Computed values

We ran PBEsol on LaLuF<sub>6</sub> (lanthanum lutetium fluoride) (P2/m) (cell parameters taken from YLuF<sub>6</sub>) and found that its mean distance between the lanthanum site and the 8 closest atoms is 2.328 Å.